r2SCAN meta-GGA run on rhombohedral Ni₃CoMoSi₇ (R3m, No. 160), neutral native cobalt interstitial (Coᵢ), 36-atom cell finished: maximum atomic displacement in the host lattice = 2.395 Å
DFT (PBE) run on rhombohedral NbAlCd₂S₆ (R3, No. 146), neutral oxygen in an interstitial position (Oᵢ), 30-atom cell finished: maximum atomic displacement in the host lattice = 0.380 Å